{"compound": "Rh3Sn2Bi", "space_group": "P6/mmm", "method": "r²SCAN", "magnetic moment [Bohr magnetons per atom]": 0.00}
{"compound": "Cu3Fe4AuO8", "space_group": "R-3m", "method": "PBE0", "magnetic moment [Bohr magnetons per atom]": 1.25}
{"compound": "Nb8InSb", "space_group": "R-3m", "method": "r²SCAN", "magnetic moment [Bohr magnetons per atom]": 0.00}
{"compound": "AcMgCdAl2", "space_group": "P42/mmc", "method": "PBEsol", "magnetic moment [Bohr magnetons per atom]": 0.00}
{"compound": "HoAuS2", "space_group": "R-3m", "method": "r2SCAN+rVV10", "remark": "4f moments left out", "magnetic moment [Bohr magnetons per atom]": 0.00}
{"compound": "HgGe2(BO3)2", "space_group": "P21/c", "method": "HSE06", "magnetic moment [Bohr magnetons per atom]": 0.00}
{"compound": "HgGe6SiSbAs", "space_group": "Imm2", "method": "r²SCAN", "magnetic moment [Bohr magnetons per atom]": 0.00}
{"compound": "V2W3O14", "space_group": "P2/c", "method": "r2SCAN+U", "magnetic moment [Bohr magnetons per atom]": 0.00}
{"compound": "RbCuO", "space_group": "R-3c", "method": "r2SCAN+U", "magnetic moment [Bohr magnetons per atom]": 0.00}
{"compound": "Ba3AgHBrF3", "space_group": "Imm2", "method": "r²SCAN", "magnetic moment [Bohr magnetons per atom]": 0.00}
{"compound": "ScGa", "space_group": "Pm-3m", "method": "r2SCAN+rVV10", "magnetic moment [Bohr magnetons per atom]": 0.00}
{"compound": "Pt4InBi3", "space_group": "P-6m2", "method": "r²SCAN", "magnetic moment [Bohr magnetons per atom]": 0.00}
{"compound": "Si2C", "space_group": "Pna21", "method": "r²SCAN", "magnetic moment [Bohr magnetons per atom]": 0.00}
{"compound": "Dy2Cu2Ge3", "space_group": "Cmcm", "method": "r²SCAN", "remark": "4f moments left out", "magnetic moment [Bohr magnetons per atom]": 0.00}
{"compound": "AgBiO2", "space_group": "Aem2", "method": "optB86b-vdW", "magnetic moment [Bohr magnetons per atom]": 0.00}
{"compound": "ordered Hg0.5Cd0.5S2", "space_group": "P21/c", "method": "r2SCAN+rVV10", "magnetic moment [Bohr magnetons per atom]": 0.00}